DFT results

## reaction Mo(cyclo[CCHCHCHCH])CpCl2* → MoCpCl2* + cyclo[CCHCHCHCH]* on Mo(110)
rev-vdW-DF2 results
remark: this method puts whole depositions too far uphill
reaction energy for separately adsorbed reactants and products: 0.60 eV

## the reaction OSiO* → SiO* + O* on Ru(10-15)
RPBE//rev-vdW-DF2 results
remark: not checked against measurements
reaction energy for separately adsorbed reactants and products: -0.29 eV